Computed values

Crystal  Space group  System  Method  Remark  Result
Ba4PtN  C2/m, no. 12  -  r2SCAN+rVV10  -  exfoliation energy 40.0 meV/Å²; exfoliation energy 212 meV/atom; layer states at Fermi level 0.84 per eV per atom; layer work function 2.84 eV; layer thickness between outermost nuclei 3.19 Å
ilmenite-type CuVO3  R-3, no. 148  silicon-on-vanadium substitution, in the growth that favours it most  r2SCAN with HSE06 band edges  -  formation energy with Fermi level in mid gap 1.49 eV
orthorhombic calcium fluoride  -  yttrium-on-calcium substitution  r2SCAN with HSE06 band edges  -  unpaired electrons (charge +1) 0.00; unpaired electrons (charge 0) 1; unpaired electrons (charge -1) 0.00; unpaired electrons (charge -2) 1
SrMg9Al2(101) surface  I41/amd, no. 141  outermost layer 2 Mg, subsurface Al and, on the other side, outermost layer Sr, subsurface 2 Mg  r²SCAN  -  mean surface energy 0.72 J/m²; mean tensile surface stress averaged over directions 1.1 N/m
defect chalcopyrite zinc gallium selenide(100) surface  -  outermost layer a half layer of Se, subsurface ZnGa2, from the bulk band edges  HSE  -  electron affinity 4.48 eV
SrPdWO6(0001) surface  P312, no. 149  outermost layer a half layer of Sr, subsurface 3 O  r²SCAN  -  surface energy 0.89 J/m²
perovskite CaZrS3  Pnma  interstitial Zr  r2SCAN with HSE06 band edges  further charges may be stable  zero phonon line (hole capture at charge +3) 1.45 eV; relaxation energy (hole capture at charge +3) 0.46 eV; mean phonon energy (hole capture at charge +3) 33 meV; lower bound on the Huang Rhys factor (hole capture at charge +3) 13.9; classical barrier to nonradiative capture (hole capture at charge +3) 0.53 eV; emission peak if radiative (hole capture at charge +3) 0.99 eV
Sr4Ti3IrO12  P4/m  (100) surface, ending in 2 O over Sr2Ti2O2, from the bulk band edges  r²SCAN  -  ionization potential 5.32 eV